Within transition-state theory on HSE06-D3(BJ)//r2SCAN+rVV10, the etch step (*N)TiF3 + HCl(g) → *NH + TiClF3(g) (HCl breaking the last Ti-N back bond; once the site has reacted with 2 HF; Ti in place of the reacting Si atom; the site also has a dative bond to *NH; the site also has a dative bond to *NH2) on β-Si₃N₄(0001) with a mixed termination of 6.0 NH₂ nm⁻² and 6.0 NH nm⁻² (1.50 nm² cell) (remark: r2SCAN+rVV10 missed its lab check on barriers; a higher saddle may lie on the way; a lower path may exist; the reference surface relaxed to a lower form) is found to have a log10(r/s⁻¹) for barrier crossing per vacant site from the gas at 1 Torr and 600 °C of -14.9. The etch step (*O)3SiCl + Cl2(g) → (*O)2SiCl2 + *OCl (Cl2 breaking the Si-O back bond) on α-cristobalite SiO2(101) with 4.9 Cl per nm² (1.63 nm² cell) was studied in transition-state theory on r2SCAN+rVV10 (remark: this method missed its lab check on barriers; a lower path may exist), where its log10(r/s⁻¹) for barrier crossing per vacant site from the gas at 1 Torr and 25 °C equals -44.8, its log10(r/s⁻¹) for barrier crossing per vacant site from the gas at 1 Torr and 250 °C equals -24.8, its log10(r/s⁻¹) for barrier crossing per vacant site from the gas at 1 Torr and 600 °C equals -14.0, its base-10 logarithm of the first-order rate constant in s⁻¹ for reaction of the adsorbed reactant at 25 °C equals -39.1, its base-10 logarithm of the first-order rate constant in s⁻¹ for reaction of the adsorbed reactant at 250 °C equals -17.5 and its base-10 logarithm of the first-order rate constant in s⁻¹ for reaction of the adsorbed reactant at 600 °C equals -6.1. The etch step (*Ge)GeH2F + HCl(g) → *GeH + GeH2ClF(g) (HCl breaking the last Ge-Ge back bond) on Ge(111), with one H on each top Ge atom (1.25 nm² cell) was studied in transition-state theory on RPBE//r2SCAN+rVV10 (remark: r2SCAN+rVV10 missed its lab check on barriers), where its log10(r/s⁻¹) for barrier crossing per vacant site from the gas at 1 Torr and 25 °C equals -23.1, its log10(r/s⁻¹) for barrier crossing per vacant site from the gas at 1 Torr and 250 °C equals -12.0 and its log10(r/s⁻¹) for barrier crossing per vacant site from the gas at 1 Torr and 600 °C equals -6.0. Within transition-state theory on rev-vdW-DF2//r2SCAN+rVV10, the etch step (*C)2(*CH)CH + CH3(g) → (*C)2(*CH)C• + CH4(g) (CH3• taking H) on mono-H-terminated diamond(100)-(2×1) with one H per dimer atom (1.01 nm² cell) (remark: r2SCAN+rVV10 missed its lab check on barriers; semilocal DFT tends to lower or remove radicals' barriers) is found to have a log10(r/s⁻¹) for barrier crossing per vacant site from the gas at 1 Torr and 25 °C of 1.2, a log10(r/s⁻¹) for barrier crossing per vacant site from the gas at 1 Torr and 250 °C of 2.3, a log10(r/s⁻¹) for barrier crossing per vacant site from the gas at 1 Torr and 600 °C of 3.0 and a base-10 logarithm of the first-order rate constant in s⁻¹ for reaction of the adsorbed reactant at 25 °C of 7.1. The reaction H(g) + F* → HF(g) (abstraction by a radical) at a surface Si atom at a step's edge on otherwise H-covered 4H-SiC(000-1) with bilayer steps (a neighbouring Si bears H, 2.62 nm² cell) was studied in transition-state theory on ωB97M-V//r2SCAN+rVV10 (remark: r2SCAN+rVV10 missed its lab check on barriers), where its log10(rate/s⁻¹) per free site from the gas at 1 Torr, 1100 °C equals -0.6, its log10(rate/s⁻¹) per free site from the gas at 1 Torr, 1350 °C equals 0.5 and its log10(rate/s⁻¹) per free site from the gas at 1 Torr, 1600 °C equals 1.3. The reaction GaCl(g) + NH2* → NH(GaHCl)* (insertion in a surface bond) at a surface Al atom on otherwise H-terminated AlN(0001) (H on three top atoms in four, a neighbouring Al bears H, 1.00 nm² cell) was studied in transition-state theory on rev-vdW-DF2//r2SCAN+rVV10 (remark: not checked against measurements; a lower path may exist; the surface rearranged as it relaxed), where its log10(rate/s⁻¹) per free site from the gas at 1 Torr, 1100 °C equals 0.6, its log10(rate/s⁻¹) per free site from the gas at 1 Torr, 1350 °C equals 0.9, its log10(rate/s⁻¹) per free site from the gas at 1 Torr, 1600 °C equals 1.1, its log₁₀ of the first-order rate constant for reaction from the adsorbed state, in s⁻¹, at 1100 °C equals 4.4, its log₁₀ of the first-order rate constant for reaction from the adsorbed state, in s⁻¹, at 1350 °C equals 5.7 and its log₁₀ of the first-order rate constant for reaction from the adsorbed state, in s⁻¹, at 1600 °C equals 6.7. The reaction AsH3(g) + Cl* → AsH2* + HCl(g) (exchange with a surface group; the two bonds swap partners) at a surface Sn atom next to Ge on Cl/Ge(001)-(2×1) (2.56 nm² cell) was studied in transition-state theory on rev-vdW-DF2//r2SCAN+rVV10 (remark: not checked against measurements), where its log10(rate/s⁻¹) per free site from the gas at 1 Torr, 300 °C equals -3.4, its log10(rate/s⁻¹) per free site from the gas at 1 Torr, 400 °C equals -2.5 and its log10(rate/s⁻¹) per free site from the gas at 1 Torr, 500 °C equals -1.9. The reaction GeH3SiH3(g) → GeH2SiH3* + H* (dissociative adsorption; GeH2SiH3 goes to the Si adatom and H to the Si rest atom) at an adatom and the nearest rest atom (bare Si and bare Si) on clean (111) surface of silicon in its 2×2 adatom reconstruction (1.54 nm² cell) was studied in transition-state theory on r2SCAN+rVV10 (remark: this method missed its lab check on barriers), where its log10(rate/s⁻¹) per free site from the gas at 1 Torr, 400 °C equals 2.6, its log10(rate/s⁻¹) per free site from the gas at 1 Torr, 600 °C equals 2.6, its log10(rate/s⁻¹) per free site from the gas at 1 Torr, 800 °C equals 2.6, its log10(rate/s⁻¹) per free site from the gas at 1 Torr, 1000 °C equals 2.7, its log₁₀ of the first-order rate constant for reaction from the adsorbed state, in s⁻¹, at 400 °C equals 10.5 and its log₁₀ of the first-order rate constant for reaction from the adsorbed state, in s⁻¹, at 600 °C equals 10.9. Within transition-state theory on RPBE//r2SCAN+rVV10, the reaction H2O(g) → OH* + H* (dissociative adsorption; OH goes to the Ga atom and H to the As atom) at two bonded surface atoms (bare Ga and bare As) on clean (110) face of GaAs (1.35 nm² cell) (remark: r2SCAN+rVV10 missed its lab check on barriers) is found to have a log10(rate/s⁻¹) per free site from the gas at 1 Torr, 400 °C of -4.5, a log10(rate/s⁻¹) per free site from the gas at 1 Torr, 550 °C of -3.2, a log10(rate/s⁻¹) per free site from the gas at 1 Torr, 700 °C of -2.2, a log₁₀ of the first-order rate constant for reaction from the adsorbed state, in s⁻¹, at 400 °C of 3.5, a log₁₀ of the first-order rate constant for reaction from the adsorbed state, in s⁻¹, at 550 °C of 5.2 and a log₁₀ of the first-order rate constant for reaction from the adsorbed state, in s⁻¹, at 700 °C of 6.5. Within transition-state theory on HSE06-D3(BJ)//r2SCAN+rVV10, the ligand transfer F* + GeCl4 → Cl* + GeFCl3, which hands Cl to a top Al atom (originally bonded to 4 F and 2 O) on amorphous form of AlOF (1.39 nm² cell) (remark: r2SCAN+rVV10 missed its lab check on barriers; one site of one small amorphous model; the starting site has a lower form) is found to have a log10(rate/s⁻¹) per free site, from the gas at 1 Torr and 150 °C of -4.8, a log10(rate/s⁻¹) per free site, from the gas at 1 Torr and 250 °C of -3.7, a log10(rate/s⁻¹) per free site, from the gas at 1 Torr and 350 °C of -3.0, a log10 of the first-order rate constant in s⁻¹ for reaction of the adsorbed reactant at 150 °C of -0.3, a log10 of the first-order rate constant in s⁻¹ for reaction of the adsorbed reactant at 250 °C of 2.0 and a log10 of the first-order rate constant in s⁻¹ for reaction of the adsorbed reactant at 350 °C of 3.5. The reaction O-ZrCl3* + H2O → O-ZrCl2(OH)* + HCl (co-reactant's ligand exchange; following O-H* + ZrCl4 → O-ZrCl3* + HCl; the grafted Zr is bonded to two O and one OH of the surface) on hydroxylated m-HfO₂(1̄11) surface with 2.3 nm⁻² terminal and 2.3 nm⁻² bridging OH (1.31 nm² cell) was studied in transition-state theory on rev-vdW-DF2//r2SCAN+rVV10 (remark: r2SCAN+rVV10 missed its lab check on barriers; a higher saddle may lie on the way; the barrier may be largely the molecule's release from another site; the products lie above the transition state), where its log10(r/s⁻¹) per free site from the gas at 1 Torr and 300 °C equals 1.3, its log10(r/s⁻¹) per free site from the gas at 1 Torr and 400 °C equals 1.6, its log10 of the first-order rate constant in s⁻¹ for barrier crossing from the adsorbed state at 100 °C equals -5.3, its log10 of the first-order rate constant in s⁻¹ for barrier crossing from the adsorbed state at 200 °C equals -1.3, its log10 of the first-order rate constant in s⁻¹ for barrier crossing from the adsorbed state at 300 °C equals 1.4 and its log10 of the first-order rate constant in s⁻¹ for barrier crossing from the adsorbed state at 400 °C equals 3.2. The reaction O-H* + Si2Cl6 → O-Si(SiCl3)Cl2* + HCl (first ligand exchange; SiCl3 = trichlorosilyl) on chlorinated α-Al₂O₃(0001) with surface densities of 5.1 nm⁻² terminal Cl and 5.1 nm⁻² bridging OH (1.37 nm² cell) was studied in transition-state theory on r2SCAN+rVV10 (remark: this method missed its lab check on barriers), where its log10(r/s⁻¹) per free site from the gas at 1 Torr and 100 °C equals -37.4, its log10(r/s⁻¹) per free site from the gas at 1 Torr and 200 °C equals -29.6, its log10(r/s⁻¹) per free site from the gas at 1 Torr and 300 °C equals -24.5, its log10(r/s⁻¹) per free site from the gas at 1 Torr and 400 °C equals -20.9, its log10 of the first-order rate constant in s⁻¹ for barrier crossing from the adsorbed state at 100 °C equals -28.4 and its log10 of the first-order rate constant in s⁻¹ for barrier crossing from the adsorbed state at 200 °C equals -20.0. The reaction C2H2(g) → C2H2* (addition to dangling bonds; one C atom bonds to each site) at two top atoms that face each other across a trough (bare Ge and bare Ge) on H-terminated Si(110) except at the reaction site (1.25 nm² cell) was studied in transition-state theory on RPBE//r2SCAN+rVV10 (remark: r2SCAN+rVV10 missed its lab check on barriers; a lower path may exist), where its log10(rate/s⁻¹) per free site from the gas at 1 Torr, 400 °C equals 1.9, its log10(rate/s⁻¹) per free site from the gas at 1 Torr, 600 °C equals 2.5, its log10(rate/s⁻¹) per free site from the gas at 1 Torr, 800 °C equals 2.9 and its log10(rate/s⁻¹) per free site from the gas at 1 Torr, 1000 °C equals 3.2.